According to r²SCAN+rVV10, the reaction MoO2(acac)2 → MoO(acac)2* + O* (MoO2(acac)2 = bis(acetylacetonato)dioxomolybdenum) at a full inhibitor layer of acetic acid (bound by AcOH → C2H3O2* + ½ H2; 7.4 per nm²), less one molecule per cell, on bare W(110) slab (1.48 nm² supercell) (remark: not checked against measurements; from a constrained structure, not a true saddle; its electronic state is in doubt; the inhibitors move aside, over an unknown barrier) has a transition-state energy (relative to the separated reactants) of 0.43 eV, an activation barrier (from the adsorbed state) of 1.22 eV and a shift of the transition-state energy by the inhibitor (inhibited less uninhibited surface, each at its best site) of 6.69 eV. At the r²SCAN+rVV10 level, the reaction O-H* + GaMe3 → O-GaMe2* + CH4 (GaMe3 = trimethylgallium) at a full inhibitor layer of butanethiol (bound by BuSH + OH* → C4H9S* + H2O; 3.3 per nm²), less one molecule per cell, on a-HfO2 (6.7 OH/nm²) (1.19 nm² supercell) (remark: not checked against measurements; one patch of a glass that a learned potential made) shows a transition-state energy (relative to the separated reactants) of -0.11 eV, an activation barrier (from the adsorbed state) of 0.88 eV, a shift of the transition-state energy by the inhibitor (inhibited less uninhibited surface, each at its best site) of 0.54 eV, a reaction energy (from the separated reactants to the adsorbed products) of -1.05 eV and a reaction energy (from the separated reactants to the separated products) of -0.90 eV. According to optB88-vdW//r²SCAN+rVV10, the reaction Hf(OtBu)4 → C16H35HfO4* + H* (by C-H scission, on the surface's metal atoms; Hf(OtBu)4 = tetrakis(tert-butoxo)hafnium) on Ru(0001)-(2×2)-O (0.25 ML, hcp sites) (1.76 nm² supercell) (remark: r2SCAN+rVV10 missed its lab check on barriers) has a transition-state energy (relative to the separated reactants) of -1.26 eV. At the rev-vdW-DF2//r²SCAN+rVV10 level, the reaction RuO4 → RuO3* + O* at a full inhibitor layer of acetic acid (bound by AcOH → C2H3O2* + ½ H2; 5.6 per nm²), less one molecule per cell, on bare TiN(100) (1.78 nm² cell) (remark: not checked against measurements; an unconfirmed saddle; its electronic state is in doubt) shows a transition-state energy (relative to the separated reactants) of -3.59 eV, an activation barrier (from the adsorbed state) of 0.70 eV and a shift of the transition-state energy by the inhibitor (inhibited less uninhibited surface, each at its best site) of 2.03 eV. At the r²SCAN+rVV10 level, the reaction Hf(NMe2)4 → C8H23HfN4* + H* (by C-H scission; Hf(NMe2)4 = tetrakis(dimethylamido)hafnium) at a full inhibitor layer of butanethiol (bound by BuSH → C4H9S* + H*; 3.6 per nm²), less one molecule per cell, on clean CoSi2(111) surface with Si-Co-Si trilayer termination (1.10 nm² supercell) (remark: not checked against measurements) shows a transition-state energy (relative to the separated reactants) of 0.10 eV, an activation barrier (from the adsorbed state) of 1.18 eV and a shift of the transition-state energy by the inhibitor (inhibited less uninhibited surface, each at its best site) of 2.71 eV. According to r²SCAN+rVV10, the reaction [C4H12NSi]* + Mo(MeCp)(CO)2(NO) → [C4H12NSi]Mo(MeCp)(CO)(NO)* + CO (Mo(MeCp)(CO)2(NO) = dicarbonyl(methylcyclopentadienyl)(nitrosyl)molybdenum) at a full inhibitor layer of bis(dimethylamino)dimethylsilane (bound by SiMe2(NMe2)2 + H* → SiC4H12N* + C2H7N; 2.1 per nm²) on a-SiO2 (4.1 OH/nm²) (1.45 nm² supercell) (remark: not checked against measurements; an unconfirmed saddle; one patch of a glass that a learned potential made; the slab has a lower form) has a transition-state energy (relative to the separated reactants) of 1.11 eV and an activation barrier (from the adsorbed state) of 1.88 eV. According to optB88-vdW//r²SCAN+rVV10, the reaction [C6H5FN]* + MoCl5 → Cl* + [C6H5FN]MoCl4 at a full inhibitor layer of FC6H4NH2 (bound by FC6H4NH2 + OH* → C6H5NF* + H2O; 3.6 per nm²) on a-Al2O3 (7.2 OH/nm²) (1.11 nm² supercell) (remark: not checked against measurements; from a constrained structure, not a true saddle; one patch of a glass that a learned potential made; the constraint may raise the top; the slab has a lower form) has a transition-state energy (relative to the separated reactants) of 0.49 eV. According to optB88-vdW//r²SCAN+rVV10, the reaction Ru(EtCp)2 → Ru(EtCp)* + EtCp* (Ru(EtCp)2 = bis(ethylcyclopentadienyl)ruthenium) at a full inhibitor layer of 1,2,4-triazole (bound by triazole → C2H2N3* + ½ H2; 5.4 per nm²) on bare Cu(111) slab (1.48 nm² supercell) (remark: not checked against measurements; a lower path may exist; from a constrained structure, not a true saddle; the inhibitors move aside, over an unknown barrier) has a transition-state energy (relative to the separated reactants) of 4.92 eV and an activation barrier (from the adsorbed state) of 6.01 eV. According to optB88-vdW//r²SCAN+rVV10, the reaction C8H18O3P* + H2 → OctPO3H2 + H* at a full inhibitor layer of octylphosphonic acid (bound by OctPO3H2 → PC8H18O3* + ½ H2; 5.9 per nm²) on bare Mo(110) (1.54 nm² cell) (remark: r2SCAN+rVV10 missed its lab check on layers' densities and losses) has a transition-state energy (relative to the separated reactants) of 1.25 eV, a reaction energy (from the separated reactants to the adsorbed products) of 1.25 eV and a reaction energy (from the separated reactants to the separated products, with the surface annealed) of 1.65 eV. According to HSE06-D3(BJ)//r²SCAN+rVV10, the reaction O-H* + Ru(tmm)(CO)3 → O-Ru(CO)3(tmm·H)* (Ru(tmm)(CO)3 = tricarbonyl(trimethylenemethane)ruthenium) at a full inhibitor layer of (dimethylamino)trimethylsilane (bound by SiMe3(NMe2) + H* → SiC3H9* + C2H7N; 2.8 per nm²) on wurtzite-structure (B4) CoO(0001) with 5.7 bridging OH per nm², standing in for the native oxide of cobalt (1.40 nm² supercell) (remark: not checked against measurements; from a constrained structure, not a true saddle) has a transition-state energy (relative to the separated reactants) of 4.51 eV, an activation barrier (from the adsorbed state) of 4.93 eV and a shift of the transition-state energy by the inhibitor (inhibited less uninhibited surface, each at its best site) of 4.14 eV. According to r²SCAN+rVV10, the reaction Si-H* + MoOCl4 → Si-(MoOCl4·H)* on H/Si(110) (1 H on each first-layer Si) (1.25 nm² supercell) (remark: this method missed its lab check on barriers; the path was followed in a higher electronic state) has a transition-state energy (relative to the separated reactants) of 0.57 eV. At the optB88-vdW//r²SCAN+rVV10 level, the reaction MoCl5 → MoCl4* + Cl* at a full inhibitor layer of butylphosphonic acid (bound by BuPO3H2 → PC4H10O3* + ½ H2; 4.8 per nm²), less one molecule per cell, on bare Pt(111) slab (1.67 nm² supercell) (remark: not checked against measurements; the reference layer relaxed to a lower form) shows a transition-state energy (relative to the separated reactants) of -1.10 eV, an activation barrier (from the adsorbed state) of 0.59 eV, a shift of the transition-state energy by the inhibitor (inhibited less uninhibited surface, each at its best site) of 1.24 eV and a reaction energy (from the separated reactants to the adsorbed products) of -1.77 eV. According to r²SCAN+rVV10, the reaction Hf(NMe2)4 → C8H23HfN4* + H* (by C-H scission; Hf(NMe2)4 = tetrakis(dimethylamido)hafnium) at a full inhibitor layer of (dimethylamino)trimethylsilane (bound by SiMe3(NMe2) → SiC5H14N* + ½ H2; 1.9 per nm²) on bare Ir(111) slab (1.59 nm² supercell) (remark: not checked against measurements) has a transition-state energy (relative to the separated reactants) of 0.24 eV, an activation barrier (from the adsorbed state) of 1.13 eV, a shift of the transition-state energy by the inhibitor (inhibited less uninhibited surface, each at its best site) of 3.72 eV and a reaction energy (from the separated reactants to the adsorbed products) of -0.30 eV. According to HSE06-D3(BJ)//r²SCAN+rVV10, the reaction N-H* + Ru(PhEt)(Et-chd) → N-Ru(Et-chd)(PhEt·H)* (Ru(PhEt)(Et-chd) = (1-ethyl-1,4-cyclohexadiene)(ethylbenzene)ruthenium) on amorphous Si3N4 bearing 4.3 fluorine atoms and 4.3 NH groups per square nanometer (1.16 nm² supercell) (remark: r2SCAN+rVV10 missed its lab check on barriers; a higher saddle may lie on the way; a lower path may exist; its edge-sharing tetrahedra may be unusually reactive; one patch of a glass that a learned potential made; the slab has a lower form) has a transition-state energy (relative to the separated reactants) of 1.43 eV. According to optB88-vdW//r²SCAN+rVV10, the reaction Ru(EtCp)* + H2 → RuH(EtCp)* + H* (with that H on an atom that held the fragment) on amorphous WO3 with 4.1 OH per nm² (a model of tungsten's native oxide), carrying the product of O-H* + Ru(EtCp)(dmpd) → O-Ru(EtCp)* + Hdmpd (1.46 nm² cell) (remark: not checked against measurements; one patch of a glass that a learned potential made; the precursor's own reaction is doubtful; the reference surface relaxed to a lower form) has a transition-state energy (relative to the separated reactants) of 0.91 eV and a reaction energy (from the separated reactants to the adsorbed products) of 0.35 eV.